Formula	Space group	System	Method	Remark	Result	observed
HfK₂Li₂Se₄(010) surface	C2/m	6.0 Å film	r²SCAN	-	conduction band minimum below the vacuum level 2.49 eV	-
Rh₃Ru(311) surface	Pm3̄m	9.1 Å film	GGA-PBEsol	-	surface energy 3.05 J m⁻²	-
Co₅IrNi(100) surface	I4mm	5.1 Å film	HSE	doubtful: it includes the strain energy of another functional's geometry	surface energy 2.12 J m⁻²	-
HfN₄Y₂Zr	P2/m	neutral Hf on the Y site (site 2 of 2), 32-atom cell	HSE	-	mean density of states in a window of roughly ±0.4 eV centred on E_F 0.211 states/eV per atom	-
powellite (calcium molybdenum oxide)	-	Zn atom occupying a Mo lattice site, 1 in 4	optB88-vdW	-	total spin moment m_s of the cell 4 Bohr magnetons; largest atomic spin magnetic moment 0.835 Bohr magnetons	-
AgCr₄Se₈Zn	F4̄3m	-	r2SCAN+rVV10	-	mean density of states in a window of roughly ±0.4 eV centred on E_F 0.305 states/eV per atom; degree of spin polarisation around E_F 48.90 %; largest atomic spin magnetic moment 3.026 Bohr magnetons	-
AuSn₂Zr₆	P31m	-	HSE	-	mean density of states in a window of roughly ±0.4 eV centred on E_F 0.681 states/eV per atom	-
CGeSi₂(110) surface	Fmm2	4.9 Å film	GGA-PBEsol	-	surface energy 1.23 J m⁻²	-
LaPdRuSi₂	I4̄m2	-	MGGAC	-	mean density of states in a window of roughly ±0.2 eV centred on E_F 0.472 states/eV per atom	-
AuNi₃Sb₄Sr₂	C222	As atom occupying a Sb lattice site (site 1 of 3), 1 in 12	MS-B86bl	-	mean density of states in a window of roughly ±0.4 eV centred on E_F 0.488 states/eV per atom	-
Al₃Mg₃Zn	P6₃/m	Hg atom occupying an Al lattice site, 1 in 12	DFT-LDA	doubtful: it includes the strain energy of another functional's geometry	substitution energy E_sub -0.66 eV	-
Zr2FeSi2	P4/mbm	(100) surface, 9.2 Å film	r2SCAN+rVV10	-	mean density of states in a window of roughly ±0.2 eV centred on E_F 0.647 states/eV per atom	-
SrInAlTe4	P4/nbm	(100) surface, 12.4 Å film	HSE	-	surface energy 0.17 J m⁻²	-
CrSe₈Ta₃	P6̄m2	Sb atom occupying a Ta lattice site (site 2 of 2), 1 in 9	TASK	not the ground state; doubtful: the cells may be in different spin or electronic states, so their differences needn't come from the stated change	mean density of states in a window of roughly ±0.4 eV centred on E_F 0.524 states/eV per atom; degree of spin polarisation around E_F 23.40 %; total spin moment m_s of the cell 7.027 Bohr magnetons	-
Rb2PBr5	I4mm	(100) surface, 7.7 Å film	r²SCAN	-	⟨d_NN⟩ 2.744 Å; z_max − z_min of the slab's atomic positions 7.352 Å; shortest interatomic distance 2.249 Å	-
Ga₃InSe₃Te	P3m1	Bi atom occupying a Te lattice site, 1 in 4	rVV10	-	substitution energy E_sub 1.27 eV	-
In₂Pd₂RhSnY₃	Amm2	-	HSE12s	-	theoretical band gap 0.00 eV	-
CuNiTi₄	P4/mmm	Mn atom occupying a Ni lattice site, 1 in 4	r2SCAN+rVV10	-	mean density of states in a window of roughly ±0.4 eV centred on E_F 0.763 states/eV per atom	-
Cr₇Fe	R3̄m	Cu atom occupying a Fe lattice site, 1 in 4	GGA-PBEsol	doubtful: the cells may be in different spin or electronic states, so their differences needn't come from the stated change	mean density of states in a window of roughly ±0.4 eV centred on E_F 0.943 states/eV per atom; degree of spin polarisation around E_F 5.64 %; total spin moment m_s of the cell 3.007 Bohr magnetons; largest atomic spin magnetic moment 1.629 Bohr magnetons	-
FeNb₂	I4/mmm	-	PET-OMat-S (machine-learned potential)	-	lowest optical phonon frequency at Γ (imaginary shown as negative) 150.2 cm-1	-
F₆HPd	C2/m	-	HSE06+D3(BJ)	-	mean density of states in a window of roughly ±0.4 eV centred on E_F 0.275 states/eV per atom	-
Ca₃Ga₃Ge₂Mn	P6̄2m	-	MACE-MPA-0 (machine-learned potential)	without LO-TO splitting	highest-frequency Γ mode without LO–TO splitting 196 cm-1	-
BaSrIrBiO6	P1	-	GAM	doubtful: it includes the strain energy of another functional's geometry	formation energy from the elements -1.43 eV atom⁻¹	-
Co₂PdSc₃	P4/mmm	-	HSE	-	mean density of states in a window of roughly ±0.4 eV centred on E_F 0.345 states/eV per atom; degree of spin polarisation around E_F 33.70 %; largest atomic spin magnetic moment 1.559 Bohr magnetons	-
cobalt arsenide sulfide(010) surface	Pmn2₁	18.1 Å film	GGA-PBEsol	-	WF 4.63 eV	-
beta-potassium silyl	-	Ga atom occupying a Si lattice site, 1 in 8	HSE	-	a-axis length 8.908 Å; lattice constant b 5.408 Å; unit-cell edge length c 6.890 Å; mean distance between the dopant and its 3 nearest neighbours 1.606 Å; volume change per atom 1.151 %	-
Al₃Cu₂	P3̄m1	Hf atom occupying an Al lattice site (11-fold site), 1 in 27	GGA-PBEsol	doubtful	substitution energy E_sub 0.50 eV	-
TiNb	P4/mmm	(110) surface, 12.1 Å film	HSE	-	mean density of states in a window of roughly ±0.2 eV centred on E_F 1.083 states/eV per atom	-
Cs₂F₄H₂Si(010) surface	C2/m	11.8 Å film	HSE	-	theoretical E_g (direct) 5.302 eV	-
Y4CS3	I4/mmm	(100) surface, 13.4 Å film	HSE	-	theoretical band gap 0.00 eV	-
Cd₂Mg₂S₅Zn(100) surface	Imm2	8.0 Å film	r2SCAN+D3(BJ)-ATM	-	surface energy 0.65 J m⁻²	-
ceria (CeO2)	Fm-3m	(311) surface, 9.8 Å film	HSE	-	theoretical band gap 3.62 eV	bulk CeO2 (Fm-3m): band gap = 3.19 eV